The reaction (O)2Si(SiCl3)Cl* + H2O → (O)2Si(SiCl3)(OH)* + HCl (co-reactant's ligand exchange; following O-H* + Si2Cl6 → O-Si(SiCl3)Cl2* + HCl and then O-H* + O-Si(SiCl3)Cl2* → (O)2Si(SiCl3)Cl* + HCl; the grafted Si is bonded to two O of the surface; SiCl3 = trichlorosilyl) on amorphous SiO₂ with a surface OH density of 4.1 nm⁻² (simulation cell of area 1.45 nm²) was studied in HSE06-D3(BJ)//r2SCAN+rVV10 (remark: one patch of a glass that a learned potential made), where its lowest unoccupied orbital energy of the slab on the vacuum scale after the step, once any gaseous product has left equals -1.95 eV. Within r2SCAN+rVV10, the etch step (*Ge)SiH3 + H2O(g) → *GeH + SiH3(OH)(g) (H2O breaking the last Si-Ge back bond) on H-Ge(111) surface with each top Ge atom singly terminated (in-plane cell area of 1.25 nm²) (remark: its k-points omit Γ, so the gap may be too wide) is found to have a lowest unoccupied orbital energy ε_LUMO of the slab relative to E_vac (post-step, any volatile product removed) of -3.20 eV. The reaction O-AlMe(OiPr)* + H2O → O-Al(OH)(OiPr)* + CH4 (co-reactant's ligand exchange; following O-H* + AlMe2(OiPr) → O-AlMe(OiPr)* + CH4; the grafted Al is bonded to two O of the surface) on hydroxylated m-ZrO₂(-111) with 4.5 bridging OH per nm² (simulation cell of area 1.33 nm²) was studied in HSE06-D3(BJ)//r2SCAN+rVV10, where its lowest unoccupied orbital energy of the slab on the vacuum scale after the step, once any gaseous product has left equals -1.35 eV. Within r2SCAN+rVV10, the reaction B(C2H5)3(g) + H* → B(C2H5)2* + C2H6(g) (exchange with a surface group; the molecule's C atom bonds to the surface group's H atom, and the rest of the molecule stays on the surface) at a surface Al atom on H-covered AlN(0001) (H on three top atoms in four, 1.00 nm² cell) (remark: its k-points omit Γ, so the gap may be too wide) is found to have a lowest unoccupied orbital energy of the slab on the vacuum scale after the step, once any gaseous product has left of -3.12 eV. The reaction N-H* + AlH3(NEtMe2) → N-AlH2(NEtMe2)* + H2 (first ligand exchange) on NH₂/NH-terminated β-Si₃N₄(0001) (6.0 and 6.0 nm⁻², respectively) (simulation cell of area 1.50 nm²) was studied in HSE06-D3(BJ)//r2SCAN+rVV10, where its lowest unoccupied orbital energy of the slab on the vacuum scale after the step, once any gaseous product has left equals -0.55 eV. The etch step *YF3 + *O + HF(g) + H2O(g) → *YF3-F + *O-H + H2O(g) (HF splitting its H-F bond over YF3 and O, with H2O as the proton's relay) on fluorinated bixbyite Y₂O₃(111), with 9.3 F per nm² (in-plane cell area of 1.94 nm²) was studied in r2SCAN+rVV10 (remark: one edge is a state of the slab's back; the surface has many forms, and lower ones may exist), where its lowest unoccupied orbital energy ε_LUMO of the slab relative to E_vac (post-step, any volatile product removed) equals -2.57 eV.